Within HSE06+D3, C$_6$H$_{18}$SSi$_2$ [C2/c] (at 2 GPa) is found to have an a-axis lattice constant of 17.82 Å, a lattice parameter b of 5.309 Å, a unit-cell parameter c of 10.95 Å, a theoretical density of 1.272 g/cc, a mean NN distance of 1.185 Å and a min. H–1NN distance of 1.088 Å.